DFT results

- hexagonal Sc3Pd2Al4 (P-6): rMS-RPBEl volume 18 Å³/atom
- orthorhombic RbNa5As2 (Immm): PET-OMat-S (machine-learned potential) volume 33 Å³/atom